First-principles data

Task: estimate the HSE06 hybrid DFT result for a neutral Ga antisite on the In site (Ga_In) in InGa2As3 (Pmm2) (24-atom host supercell, chemical potentials taken from the elemental phases) (remark: doubtful: it includes the strain energy of another functional's geometry).
Answer: formation enthalpy -0.25 eV

Q: What does r2SCAN meta-GGA give for a neutral Cl monovacancy (V_Cl) in a sheet of zirconium(I) chloride (ZrCl) (Zr-rich case, periodic cell with 36 atoms)?
A: The formation enthalpy is 0.95 eV.

Task: estimate the PET-OMAD-S (machine-learned potential) result for neutral He at an interstitial site (He_i) in La3RhIn3Sn2 (P31m) (27-atom host supercell, chemical potentials taken from the elemental phases).
Answer: formation enthalpy 1.02 eV

Q: What does HSE06 hybrid DFT give for a neutral Ni vacancy in Ni2SnSb (P-6m2) (32-atom cell, from the pure elements) (remark: doubtful: it includes the strain energy of another functional's geometry)?
A: The formation enthalpy is 1.03 eV.

Task: estimate the r2SCAN-L result for a neutral native Zr interstitial (Zr_i) in Zr4ZnGa (I422) (24-atom host supercell, chemical potentials taken from the elemental phases) (remark: doubtful: it includes the strain energy of another functional's geometry).
Answer: formation enthalpy 4.10 eV

Q: What does MACE-MPA-0 (machine-learned potential) give for a neutral native Cd interstitial (Cd_i) in Cd3Hg2Zn3S8 (P3m1) (48-atom host supercell, chemical potentials taken from the elemental phases)?
A: The formation enthalpy is 1.51 eV.

Task: estimate the optB88-vdW result for a neutral native Ga interstitial (Ga_i) in NaBaGaF6 (P312) (27-atom host supercell, chemical potentials taken from the elemental phases) (remark: doubtful: it includes the strain energy of another functional's geometry).
Answer: formation enthalpy 1.86 eV

Task: estimate the DFT-LDA result for a neutral Sb-on-Se antisite (site 1 of 2) in Y6Ge2SbSe3 (P-1) (36-atom cell, from the pure elements) (remark: doubtful: it includes the strain energy of another functional's geometry).
Answer: formation enthalpy 1.44 eV

Q: What does r2SCAN+rVV10 give for a neutral Se monovacancy (V_Se) (site 4 of 5) in NbW3S3Se5 (Pm) (24-atom host supercell, chemical potentials taken from the elemental phases)?
A: The formation enthalpy is 2.91 eV.

Q: What does BLYP give for a neutral Au antisite on the Bi site (Au_Bi) in CaAuBi (R-3m) (24-atom host supercell, chemical potentials taken from the elemental phases) (remark: doubtful: it includes the strain energy of another functional's geometry)?
A: The formation enthalpy is 0.20 eV.

Task: estimate the PET-OMat-S (machine-learned potential) result for a neutral Cr vacancy in CrCo5As (P4/mmm) (28-atom cell, from the pure elements).
Answer: formation enthalpy 2.94 eV

Task: estimate the r2SCAN+rVV10 result for a neutral Se vacancy (site 1 of 2) in Y6GeP2Se3 (P-1) (36-atom cell, from the pure elements).
Answer: formation enthalpy 4.83 eV

Q: What does SOGGA give for a neutral Zn monovacancy (V_Zn) in Ag6ZnGa (P4/mmm) (32-atom host supercell, chemical potentials taken from the elemental phases) (remark: doubtful: it includes the strain energy of another functional's geometry)?
A: The formation enthalpy is 1.20 eV.

Q: What does r2SCAN+D3(BJ) give for a neutral Mg antisite on the Zr site (Mg_Zr) in MgZrPdAg (F-43m) (32-atom host supercell, chemical potentials taken from the elemental phases)?
A: The formation enthalpy is 0.02 eV.

Task: estimate the SevenNet-0 (machine-learned potential) result for a neutral Ir antisite on the Al site (Ir_Al) in Ir3InAl2 (P4/mmm) (24-atom host supercell, chemical potentials taken from the elemental phases).
Answer: formation enthalpy 2.47 eV

Q: What does MACE-MPA-0 (machine-learned potential) give for a neutral Pd monovacancy (V_Pd) in BaSr3Pd (Pm-3m) (35-atom host supercell, chemical potentials taken from the elemental phases)?
A: The formation enthalpy is 1.27 eV.